First-principles data

When 3C-SiC:Pb (F-43m, 1.56% of Si sites, [Pb] = 7.6×10²⁰ cm⁻³) (ordered array of charge-neutral dopants, undoped r2SCAN cell parameters, dopant point group -43m) is calculated with r²SCAN (remark: not checked against measurements), the mean nearest-neighbor distance of Pb is 2.144 Å, the displacement of Pb from the lattice site is 0.00 Å and the mean nearest-neighbor distance of the replaced atom in the undoped host is 1.887 Å.